Q: What does r2SCAN meta-GGA give for a Ga atom (bonded to 4 O; 3.05 Å from the defect) at an O vacancy holding one H (charge +1; as H on metal; the missing O was bonded to 3 Ga; nearest metals Ga at 1.9 Å, Ga at 2.1 Å, Ga at 2.1 Å, Ga at 3.0 Å and Ga at 3.2 Å) in non-crystalline Ga₂O₃ (remark: not checked against measurements; a learned potential made the glass; without the cell's charged background, about 0.2 eV higher per unit of positive charge; with the core hole its sign may differ)?
A: The Ga 1s XPS binding energy shift (initial-state approximation) referenced to the mean of all Ga sites in the defect-free film is -0.08 eV and the initial-state Ga 1s core-level binding energy shift relative to the same atom in the defect-free structure is 0.07 eV.

Task: estimate the r2SCAN meta-GGA result for a Ga atom (bonded to 4 O; 3.45 Å from the defect) at an O vacancy holding two H (charge +2; as one H on metal and a hydroxyl; the missing O was bonded to 3 Ga; nearest metals Ga at 1.8 Å, Ga at 1.8 Å, Ga at 2.5 Å, Ga at 3.3 Å and Ga at 3.4 Å) in amorphous Ga-Zn oxide (Ga:Zn = 5:1) (remark: not checked against measurements; a learned potential made the glass; without the cell's charged background, about 0.2 eV higher per unit of positive charge; with the core hole its sign may differ).
Answer: Ga 1s XPS binding energy shift (initial-state approximation) referenced to the mean of all Ga sites in the defect-free film 0.49 eV and initial-state Ga 1s core-level binding energy shift relative to the same atom in the defect-free structure 0.10 eV